First-principles data

(11-20)-oriented Ga2NAs surface in P3m1, 7.1 Å film | PBEsol+D3(BJ) | electron affinity (EA): 4.39 eV